When the band of the bend of OH bonded to Si (mixed with the Si-O stretch of OH bonded to Si; motion of the slab's own bonds; the 3rd highest in wavenumber of 4 such; one mode per cell) at the reacting site after the step O-Ru(C5H5)* + HCOOH → O-Ru(O2CH)* + CpH (earlier: RuCp2 binds at O-H and loses Cp as CpH) on α-cristobalite SiO2(101) with 4.9 single silanols per nm² (1.6 nm² cell) is calculated with rev-vdW-DF2 (remark: such values missed their lab check in r2SCAN+rVV10; the product may have lower forms), the harmonic wavenumber is 900 cm-1.